Relaxed structures from a DFT study of the etch step PF3(g) → F (on 1 Ge) + PF2 (on 1 Ge) (PF3 breaking its P-F bond) on bare Ge(111), with adatoms and rest atoms (2×2)

They can include metastable forms, forms that only their symmetry keeps from distorting, and reference structures, such as a clean host or a free molecule. Many lattices were held, and may come from another functional. Learned potentials proposed many of the starting structures, and made any amorphous part.

A slab (3 F, 75 Ge, 12 H and 1 P atoms), relaxed in r2SCAN+rVV10 with the first 36 atoms held:
91
Lattice="13.8561 0 0 -6.928 11.9997 0 0 0 27.5" pbc="T T F"
H 0.021 0.011 6.003
H 6.934 0.01 6
H 3.463 1.998 6.003
H 10.391 2.024 6.003
H 0.006 4.01 6
H 6.949 4.011 6.003
H 3.463 6.024 6.003
H 10.391 5.998 6.003
H 0.022 8.011 6.003
H 6.934 8.01 6
H -3.465 10.024 6.003
H 3.463 9.998 6.003
Ge 0 0 7.544
Ge 6.928 0 7.544
Ge 3.464 2 7.544
Ge 10.392 2 7.544
Ge 0 4 7.544
Ge 6.928 4 7.544
Ge -3.464 6 7.544
Ge 3.464 6 7.544
Ge 0 8 7.544
Ge 6.928 8 7.544
Ge -3.464 10 7.544
Ge 3.464 10 7.544
Ge 4.619 0 8.36
Ge 11.547 0 8.36
Ge 1.155 2 8.36
Ge 8.083 2 8.36
Ge -2.309 4 8.36
Ge 4.619 4 8.36
Ge 1.155 6 8.36
Ge 8.083 6 8.36
Ge -2.309 8 8.36
Ge 4.619 8 8.36
Ge -5.773 10 8.36
Ge 1.155 10 8.36
Ge 4.7 0.004 10.802
Ge 11.548 0.002 10.844
Ge 8.041 1.935 10.801
Ge 1.119 2.071 10.803
Ge -2.227 4.001 10.8
Ge 4.626 4.004 10.844
Ge 1.117 5.931 10.8
Ge 8.045 6.074 10.801
Ge -2.312 8.013 10.84
Ge 4.699 8.006 10.801
Ge 8.043 9.934 10.801
Ge 1.116 10.073 10.801
Ge 9.238 4.002 11.24
Ge 2.309 8.001 11.242
Ge 2.311 0 11.258
Ge 9.255 0.005 11.743
Ge 5.765 2.017 11.746
Ge 12.696 1.985 11.739
Ge 2.332 4.002 11.738
Ge -1.166 6.024 11.719
Ge 5.765 5.99 11.742
Ge -4.602 8.004 11.742
Ge -1.161 9.99 11.744
Ge 5.766 10.018 11.745
Ge 2.323 0.025 13.65
Ge 9.243 4.02 13.628
Ge 2.323 8.029 13.63
Ge -1.073 2.153 14.242
Ge 2.153 4.023 14.24
Ge -1.077 5.893 14.215
Ge 9.076 8.023 14.247
Ge 9.077 0.019 14.251
Ge 5.86 1.868 14.253
Ge 5.86 6.154 14.25
Ge 5.869 9.872 14.252
Ge -1.07 10.158 14.252
Ge 0.107 0.018 14.796
Ge 3.417 1.936 14.806
Ge 10.345 2.106 14.788
Ge 7.036 4.01 14.781
Ge 10.343 5.932 14.78
Ge 3.416 6.106 14.787
Ge 0.108 8.017 14.78
Ge 3.423 9.93 14.787
Ge -3.508 10.101 14.807
Ge -0.011 4.036 15.438
Ge 6.932 0.011 15.508
Ge 6.934 8.01 15.506
Ge 2.311 0.018 16.237
Ge 9.247 4.016 16.226
Ge 2.309 8.005 16.227
P 0.807 2.892 18.311
F 1.432 4.316 18.564
F -0.678 3.225 18.719
F 1.23 2.269 19.705

A slab (3 F, 75 Ge, 12 H and 1 P atoms), relaxed in r2SCAN+rVV10 with the first 36 atoms held:
91
Lattice="13.8561 0 0 -6.928 11.9997 0 0 0 27.5" pbc="T T F"
H 0.021 0.011 6.003
H 6.934 0.01 6
H 3.463 1.998 6.003
H 10.391 2.024 6.003
H 0.006 4.01 6
H 6.949 4.011 6.003
H 3.463 6.024 6.003
H 10.391 5.998 6.003
H 0.022 8.011 6.003
H 6.934 8.01 6
H -3.465 10.024 6.003
H 3.463 9.998 6.003
Ge 0 0 7.544
Ge 6.928 0 7.544
Ge 3.464 2 7.544
Ge 10.392 2 7.544
Ge 0 4 7.544
Ge 6.928 4 7.544
Ge -3.464 6 7.544
Ge 3.464 6 7.544
Ge 0 8 7.544
Ge 6.928 8 7.544
Ge -3.464 10 7.544
Ge 3.464 10 7.544
Ge 4.619 0 8.36
Ge 11.547 0 8.36
Ge 1.155 2 8.36
Ge 8.083 2 8.36
Ge -2.309 4 8.36
Ge 4.619 4 8.36
Ge 1.155 6 8.36
Ge 8.083 6 8.36
Ge -2.309 8 8.36
Ge 4.619 8 8.36
Ge -5.773 10 8.36
Ge 1.155 10 8.36
Ge 4.694 0.002 10.803
Ge 11.543 0 10.841
Ge 8.039 1.933 10.802
Ge 1.118 2.073 10.798
Ge -2.235 4.008 10.795
Ge 4.62 4.004 10.846
Ge 1.114 5.93 10.802
Ge 8.039 6.073 10.802
Ge -2.312 8.008 10.843
Ge 4.693 8.005 10.802
Ge 8.041 9.931 10.802
Ge 1.112 10.072 10.803
Ge 9.231 4.002 11.244
Ge 2.303 7.999 11.25
Ge 2.303 0 11.255
Ge 9.252 0.003 11.746
Ge 5.761 2.016 11.746
Ge 12.691 1.991 11.711
Ge 2.325 3.999 11.745
Ge -1.167 6.019 11.73
Ge 5.759 5.99 11.746
Ge -4.604 8.001 11.745
Ge -1.166 9.988 11.746
Ge 5.762 10.017 11.744
Ge 2.309 0.028 13.645
Ge 9.229 4.021 13.63
Ge 2.311 8.028 13.638
Ge -1.087 2.157 14.196
Ge -1.077 5.872 14.233
Ge 9.066 8.019 14.25
Ge 9.066 0.012 14.254
Ge 5.851 1.867 14.255
Ge 2.129 4.017 14.252
Ge 5.846 6.153 14.257
Ge 5.857 9.871 14.252
Ge -1.085 10.153 14.254
Ge 0.083 0.025 14.779
Ge 3.406 1.935 14.808
Ge 10.337 2.099 14.778
Ge 7.023 4.009 14.788
Ge 10.337 5.93 14.785
Ge 3.399 6.101 14.796
Ge 0.096 8.011 14.786
Ge 3.413 9.929 14.797
Ge -3.529 10.106 14.803
Ge 6.919 0.006 15.508
Ge -0.029 3.999 15.478
Ge 6.923 8.01 15.509
Ge 2.284 0.022 16.234
Ge 9.239 4.014 16.227
Ge 2.299 8.01 16.234
P 12.388 1.591 17.741
F 11.805 0.293 18.42
F -0.12 1.651 18.552
F 11.586 2.64 18.6

A slab (3 F, 75 Ge, 12 H and 1 P atoms), relaxed in r2SCAN+rVV10 with the first 36 atoms held:
91
Lattice="13.8561 0 0 -6.928 11.9997 0 0 0 27.5" pbc="T T F"
H 0.021 0.011 6.003
H 6.934 0.01 6
H 3.463 1.998 6.003
H 10.391 2.024 6.003
H 0.006 4.01 6
H 6.949 4.011 6.003
H 3.463 6.024 6.003
H 10.391 5.998 6.003
H 0.022 8.011 6.003
H 6.934 8.01 6
H -3.465 10.024 6.003
H 3.463 9.998 6.003
Ge 0 0 7.544
Ge 6.928 0 7.544
Ge 3.464 2 7.544
Ge 10.392 2 7.544
Ge 0 4 7.544
Ge 6.928 4 7.544
Ge -3.464 6 7.544
Ge 3.464 6 7.544
Ge 0 8 7.544
Ge 6.928 8 7.544
Ge -3.464 10 7.544
Ge 3.464 10 7.544
Ge 4.619 0 8.36
Ge 11.547 0 8.36
Ge 1.155 2 8.36
Ge 8.083 2 8.36
Ge -2.309 4 8.36
Ge 4.619 4 8.36
Ge 1.155 6 8.36
Ge 8.083 6 8.36
Ge -2.309 8 8.36
Ge 4.619 8 8.36
Ge -5.773 10 8.36
Ge 1.155 10 8.36
Ge 4.688 0.005 10.784
Ge 8.034 1.932 10.809
Ge 1.133 2.047 10.783
Ge -2.232 3.993 10.807
Ge 4.639 4.001 10.84
Ge 1.13 5.933 10.806
Ge 8.05 6.081 10.81
Ge -2.319 8.025 10.839
Ge 4.708 8.014 10.81
Ge 8.05 9.945 10.785
Ge 1.107 10.071 10.81
Ge 4.615 11.985 10.84
Ge 9.233 4 11.256
Ge 2.316 8.005 11.258
Ge -4.611 11.991 11.254
Ge 9.254 0.003 11.747
Ge 12.703 1.965 11.711
Ge 2.344 3.984 11.711
Ge -1.169 6.032 11.692
Ge 5.767 5.991 11.747
Ge 5.755 2.007 11.76
Ge -4.605 8.018 11.76
Ge -1.172 10 11.758
Ge 5.782 10.022 11.764
Ge 2.316 0.008 13.579
Ge 9.214 4.029 13.65
Ge 2.324 8.053 13.651
Ge 12.717 1.954 14.215
Ge 2.351 3.972 14.214
Ge -1.164 6.039 14.188
Ge 9.058 0.006 14.26
Ge 5.83 1.853 14.279
Ge 5.871 6.16 14.26
Ge 9.072 8.077 14.281
Ge 5.888 9.888 14.284
Ge -1.127 10.184 14.279
Ge 10.301 2.102 14.817
Ge 0.002 4.006 14.844
Ge 7.009 3.998 14.805
Ge 10.282 5.948 14.826
Ge 3.43 6.136 14.816
Ge 0.118 8.077 14.823
Ge 3.438 9.942 14.814
Ge 3.385 1.789 14.897
Ge -3.569 10.194 14.89
Ge -6.691 11.969 14.898
Ge 6.925 0.009 15.523
Ge 6.928 8.009 15.524
Ge 9.225 4.009 16.263
Ge 2.317 8.02 16.265
Ge 2.313 0.012 16.464
F -0.002 4.02 16.619
P 2.273 0.048 18.897
F -5.182 10.556 19.085
F -3.101 11.77 19.11

A slab (3 F, 75 Ge, 12 H and 1 P atoms), relaxed in r2SCAN+rVV10 with the first 36 atoms held:
91
Lattice="13.8561 0 0 -6.928 11.9997 0 0 0 27.5" pbc="T T F"
H 0.021 0.011 6.003
H 6.934 0.01 6
H 3.463 1.998 6.003
H 10.391 2.024 6.003
H 0.006 4.01 6
H 6.949 4.011 6.003
H 3.463 6.024 6.003
H 10.391 5.998 6.003
H 0.022 8.011 6.003
H 6.934 8.01 6
H -3.465 10.024 6.003
H 3.463 9.998 6.003
Ge 0 0 7.544
Ge 6.928 0 7.544
Ge 3.464 2 7.544
Ge 10.392 2 7.544
Ge 0 4 7.544
Ge 6.928 4 7.544
Ge -3.464 6 7.544
Ge 3.464 6 7.544
Ge 0 8 7.544
Ge 6.928 8 7.544
Ge -3.464 10 7.544
Ge 3.464 10 7.544
Ge 4.619 0 8.36
Ge 11.547 0 8.36
Ge 1.155 2 8.36
Ge 8.083 2 8.36
Ge -2.309 4 8.36
Ge 4.619 4 8.36
Ge 1.155 6 8.36
Ge 8.083 6 8.36
Ge -2.309 8 8.36
Ge 4.619 8 8.36
Ge -5.773 10 8.36
Ge 1.155 10 8.36
Ge 4.687 0.006 10.786
Ge 8.033 1.936 10.809
Ge 1.133 2.048 10.785
Ge -2.231 3.991 10.808
Ge 4.64 4 10.844
Ge 1.133 5.932 10.808
Ge 8.05 6.082 10.808
Ge -2.319 8.025 10.84
Ge 4.709 8.018 10.809
Ge 8.053 9.948 10.786
Ge 1.109 10.074 10.808
Ge 4.618 11.988 10.845
Ge 9.232 4.002 11.253
Ge 2.317 8.008 11.251
Ge -4.612 11.995 11.259
Ge 9.254 0.006 11.746
Ge 12.707 1.966 11.725
Ge 2.345 3.982 11.722
Ge -1.168 6.03 11.689
Ge 5.767 5.994 11.745
Ge 5.757 2.006 11.764
Ge -4.606 8.016 11.758
Ge -1.168 10.001 11.756
Ge 5.786 10.023 11.766
Ge 2.318 0.008 13.585
Ge 9.218 4.027 13.649
Ge 2.318 8.049 13.645
Ge 12.721 1.951 14.237
Ge 2.353 3.969 14.233
Ge -1.162 6.032 14.183
Ge 9.055 0.005 14.26
Ge 5.835 1.851 14.282
Ge 5.875 6.161 14.258
Ge 9.077 8.078 14.273
Ge 5.888 9.881 14.287
Ge -1.127 10.181 14.272
Ge 10.298 2.103 14.821
Ge 7.009 3.998 14.799
Ge 10.284 5.949 14.819
Ge 3.432 6.14 14.813
Ge 0.114 8.073 14.818
Ge 3.437 9.941 14.802
Ge 3.394 1.782 14.909
Ge 0.003 4.008 14.867
Ge -3.563 10.189 14.884
Ge -6.686 11.956 14.909
Ge 6.925 0.002 15.526
Ge 6.936 8.005 15.525
Ge 9.217 4.015 16.261
Ge 2.318 8.025 16.257
Ge -4.586 11.969 16.473
F -0.013 4.048 16.641
F -2.725 11.257 18.743
F -4.809 10.058 18.814
P -4.286 11.563 18.864

A slab (3 F, 75 Ge, 12 H and 1 P atoms), relaxed in r2SCAN+rVV10 with the first 36 atoms held:
91
Lattice="13.8561 0 0 -6.928 11.9997 0 0 0 27.5" pbc="T T F"
H 0.021 0.011 6.003
H 6.934 0.01 6
H 3.463 1.998 6.003
H 10.391 2.024 6.003
H 0.006 4.01 6
H 6.949 4.011 6.003
H 3.463 6.024 6.003
H 10.391 5.998 6.003
H 0.022 8.011 6.003
H 6.934 8.01 6
H -3.465 10.024 6.003
H 3.463 9.998 6.003
Ge 0 0 7.544
Ge 6.928 0 7.544
Ge 3.464 2 7.544
Ge 10.392 2 7.544
Ge 0 4 7.544
Ge 6.928 4 7.544
Ge -3.464 6 7.544
Ge 3.464 6 7.544
Ge 0 8 7.544
Ge 6.928 8 7.544
Ge -3.464 10 7.544
Ge 3.464 10 7.544
Ge 4.619 0 8.36
Ge 11.547 0 8.36
Ge 1.155 2 8.36
Ge 8.083 2 8.36
Ge -2.309 4 8.36
Ge 4.619 4 8.36
Ge 1.155 6 8.36
Ge 8.083 6 8.36
Ge -2.309 8 8.36
Ge 4.619 8 8.36
Ge -5.773 10 8.36
Ge 1.155 10 8.36
Ge 4.701 0.001 10.801
Ge 11.547 0.001 10.843
Ge 8.043 1.93 10.803
Ge 1.115 2.07 10.8
Ge -2.229 4.003 10.802
Ge 4.626 4.003 10.84
Ge 1.113 5.932 10.801
Ge 8.044 6.073 10.802
Ge -2.308 8.003 10.844
Ge 4.7 8.003 10.801
Ge 8.042 9.929 10.802
Ge 1.116 10.071 10.803
Ge 2.309 -0.001 11.243
Ge 9.236 4 11.245
Ge 2.31 7.999 11.245
Ge 9.256 0.001 11.746
Ge 5.764 2.015 11.74
Ge 12.692 1.986 11.737
Ge 2.332 4.001 11.723
Ge -1.165 6.017 11.744
Ge 5.765 5.989 11.741
Ge -4.6 8.001 11.746
Ge -1.162 9.986 11.745
Ge 5.764 10.017 11.746
Ge 2.313 0.012 13.629
Ge 9.238 4.018 13.637
Ge 2.317 8.024 13.635
Ge 5.86 1.863 14.245
Ge -1.072 2.147 14.237
Ge 2.164 4.011 14.221
Ge -1.071 5.868 14.25
Ge 5.86 6.157 14.247
Ge 9.072 0.012 14.256
Ge 9.074 8.011 14.256
Ge 5.862 9.867 14.255
Ge -1.07 10.154 14.253
Ge 0.105 0.01 14.789
Ge 3.418 1.92 14.781
Ge 10.341 2.1 14.786
Ge 7.021 4.009 14.784
Ge 10.342 5.919 14.802
Ge 3.417 6.099 14.781
Ge 0.104 8.008 14.788
Ge 3.417 9.923 14.8
Ge -3.515 10.1 14.791
Ge 6.926 0.01 15.512
Ge 0.025 4.005 15.458
Ge 6.93 8.007 15.513
Ge 2.308 0.018 16.223
Ge 9.224 4.008 16.236
Ge 2.31 7.996 16.232
F 12.495 1.777 17.761
P -1.629 3.26 18.236
F -0.286 3.474 19.026
F 11.337 2.884 19.489

A slab (3 F, 75 Ge, 12 H and 1 P atoms), relaxed in r2SCAN+rVV10 with the first 36 atoms held:
91
Lattice="13.8561 0 0 -6.928 11.9997 0 0 0 27.5" pbc="T T F"
H 0.021 0.011 6.003
H 6.934 0.01 6
H 3.463 1.998 6.003
H 10.391 2.024 6.003
H 0.006 4.01 6
H 6.949 4.011 6.003
H 3.463 6.024 6.003
H 10.391 5.998 6.003
H 0.022 8.011 6.003
H 6.934 8.01 6
H -3.465 10.024 6.003
H 3.463 9.998 6.003
Ge 0 0 7.544
Ge 6.928 0 7.544
Ge 3.464 2 7.544
Ge 10.392 2 7.544
Ge 0 4 7.544
Ge 6.928 4 7.544
Ge -3.464 6 7.544
Ge 3.464 6 7.544
Ge 0 8 7.544
Ge 6.928 8 7.544
Ge -3.464 10 7.544
Ge 3.464 10 7.544
Ge 4.619 0 8.36
Ge 11.547 0 8.36
Ge 1.155 2 8.36
Ge 8.083 2 8.36
Ge -2.309 4 8.36
Ge 4.619 4 8.36
Ge 1.155 6 8.36
Ge 8.083 6 8.36
Ge -2.309 8 8.36
Ge 4.619 8 8.36
Ge -5.773 10 8.36
Ge 1.155 10 8.36
Ge 4.7 0.005 10.802
Ge 11.548 0.002 10.841
Ge 8.043 1.933 10.801
Ge 1.122 2.076 10.798
Ge -2.23 4.008 10.798
Ge 4.623 4.005 10.844
Ge 1.117 5.934 10.803
Ge 8.042 6.075 10.803
Ge -2.308 8.006 10.844
Ge 4.7 8.005 10.802
Ge 8.044 9.934 10.802
Ge 1.116 10.074 10.803
Ge 2.31 0.002 11.246
Ge 9.236 4.002 11.246
Ge 2.309 8.002 11.249
Ge 9.256 0.004 11.744
Ge 5.766 2.018 11.743
Ge 12.696 1.991 11.715
Ge 2.329 4.003 11.742
Ge -1.163 6.018 11.74
Ge 5.765 5.99 11.745
Ge -4.6 8.003 11.744
Ge -1.163 9.989 11.743
Ge 5.766 10.019 11.744
Ge 2.317 0.012 13.634
Ge 9.244 4.014 13.634
Ge 2.322 8.019 13.638
Ge -1.071 2.149 14.203
Ge 2.145 4.008 14.248
Ge -1.068 5.866 14.246
Ge 9.072 0.01 14.252
Ge 5.862 1.865 14.25
Ge 5.857 6.153 14.256
Ge 9.072 8.009 14.253
Ge 5.86 9.868 14.252
Ge -1.07 10.15 14.251
Ge 0.099 0.015 14.78
Ge 3.417 1.922 14.789
Ge 10.352 2.091 14.783
Ge 7.034 4.007 14.788
Ge 10.347 5.922 14.792
Ge 3.413 6.094 14.795
Ge 0.105 8.006 14.791
Ge 3.417 9.925 14.798
Ge -3.514 10.094 14.79
Ge 6.928 0.006 15.509
Ge -0.009 3.993 15.477
Ge 6.928 8.009 15.511
Ge 2.309 0.014 16.228
Ge 9.25 4.002 16.233
Ge 2.307 8.006 16.238
P 12.534 1.644 17.782
F 11.903 0.415 18.542
F 0.03 1.697 18.586
F 11.78 2.773 18.58

A slab (3 F, 75 Ge, 12 H and 1 P atoms), relaxed in r2SCAN+rVV10 with the first 36 atoms held:
91
Lattice="13.8561 0 0 -6.928 11.9997 0 0 0 27.5" pbc="T T F"
H 0.021 0.011 6.003
H 6.934 0.01 6
H 3.463 1.998 6.003
H 10.391 2.024 6.003
H 0.006 4.01 6
H 6.949 4.011 6.003
H 3.463 6.024 6.003
H 10.391 5.998 6.003
H 0.022 8.011 6.003
H 6.934 8.01 6
H -3.465 10.024 6.003
H 3.463 9.998 6.003
Ge 0 0 7.544
Ge 6.928 0 7.544
Ge 3.464 2 7.544
Ge 10.392 2 7.544
Ge 0 4 7.544
Ge 6.928 4 7.544
Ge -3.464 6 7.544
Ge 3.464 6 7.544
Ge 0 8 7.544
Ge 6.928 8 7.544
Ge -3.464 10 7.544
Ge 3.464 10 7.544
Ge 4.619 0 8.36
Ge 11.547 0 8.36
Ge 1.155 2 8.36
Ge 8.083 2 8.36
Ge -2.309 4 8.36
Ge 4.619 4 8.36
Ge 1.155 6 8.36
Ge 8.083 6 8.36
Ge -2.309 8 8.36
Ge 4.619 8 8.36
Ge -5.773 10 8.36
Ge 1.155 10 8.36
Ge 4.699 0.001 10.802
Ge 11.547 0.003 10.843
Ge 8.042 1.929 10.802
Ge 1.117 2.072 10.802
Ge -2.227 4.002 10.8
Ge 4.621 4.003 10.844
Ge 1.115 5.93 10.802
Ge 8.044 6.071 10.801
Ge -2.306 8.003 10.843
Ge 4.7 8.001 10.801
Ge 8.042 9.929 10.802
Ge 1.116 10.072 10.802
Ge 9.238 3.998 11.241
Ge 2.309 8 11.244
Ge -4.622 11.997 11.245
Ge 9.256 0.001 11.746
Ge 5.764 2.015 11.742
Ge 12.694 1.986 11.739
Ge 2.329 4.001 11.745
Ge -1.163 6.016 11.742
Ge 5.766 5.986 11.744
Ge -4.599 8 11.741
Ge -1.162 9.987 11.743
Ge 5.763 10.016 11.74
Ge 2.324 0.023 13.636
Ge 9.254 4.018 13.627
Ge 2.32 8.015 13.632
Ge 5.864 1.869 14.246
Ge -1.07 2.151 14.245
Ge -1.062 5.862 14.248
Ge 9.076 8.005 14.247
Ge 5.86 9.863 14.245
Ge -1.065 10.15 14.25
Ge 9.071 0.012 14.254
Ge 2.148 4.01 14.251
Ge 5.862 6.152 14.251
Ge 0.106 0.007 14.775
Ge 3.419 1.923 14.8
Ge 10.344 2.097 14.787
Ge 7.042 4.009 14.774
Ge 10.351 5.92 14.794
Ge 3.417 6.095 14.789
Ge 0.109 8.006 14.785
Ge 3.416 9.922 14.791
Ge -3.511 10.095 14.775
Ge 6.924 0.011 15.511
Ge 0.004 4.002 15.5
Ge 6.933 8.009 15.506
Ge 9.234 4.005 16.226
Ge 2.313 8.003 16.228
Ge -4.622 11.996 16.23
F 5.715 3.086 17.744
F 3.551 4.039 17.741
P 4.325 2.867 18.456
F 4.664 3.641 19.783
